DFT results

Within HSE06 on r2SCAN geometries, a Zn atom (neighbours O at 1.86, 1.95, 1.99 and 2.15 Å; nearest metal In at 2.77 Å; 4.16 Å from the defect) at an O vacancy holding one H (charge 0; as H on metal; the missing O was bonded to 2 In and 1 Ga; nearest metals Ga at 1.7 Å, In at 1.9 Å, Ga at 3.3 Å, In at 3.4 Å and Zn at 3.7 Å) in a-InGaZnO4 (low density, 4.75 g/cc) (remark: not checked against measurements; a learned potential made the glass; the isotropic part lacks core polarization; this form is never the stable one in HSE06) is found to have an A_iso(⁶⁷Zn) of 6.0 MHz, a principal ⁶⁷Zn hyperfine coupling constant of smallest magnitude of 5.6 MHz, a zinc-67 principal hyperfine parameter A of intermediate magnitude of 6.0 MHz and a ⁶⁷Zn hyperfine principal value (largest in magnitude) of 6.5 MHz.